Mg1 S2 in Pa-3, cubic (temperature: 300, doping: 20) was studied in r²SCAN, where its n-type conductivity mass at room temperature and a doping level of 10²⁰ cm⁻³ equals 0.90 m_0, its n-type Fermi surface complexity factor N$_{v}$*K* at 10²⁰ cm⁻³ and 300 K equals 8.8, its n-type PF_max (300 K, τ = 10 fs) equals 34.2 μW/(cm K²), its maximum n-type power factor along the best axis at room temperature (τ = 10 fs) equals 34.2 μW/(cm K²), its peak σS² along the most favorable axis relative to σS² along the least favorable axis at equal n-type doping (300 K) equals 1.0 and its transport effective mass of holes for p = 10²⁰ cm⁻³ at room temperature equals 1.10 m_0.

CaAuAs in P63/mmc (temperature: 300, doping: 20) was studied in r²SCAN, where its n-type conductivity mass at room temperature and a doping level of 10²⁰ cm⁻³ equals 0.14 m_0, its n-type Fermi surface complexity factor N$_{v}$*K* at 10²⁰ cm⁻³ and 300 K equals 5.5, its transport effective mass of holes for p = 10²⁰ cm⁻³ at room temperature equals 0.12 m_0, its Fermi surface complexity factor at room temperature for a hole concentration of 10²⁰ cm⁻³ equals 4.4 and its two-signed S(300 K) equals 0 uV/K.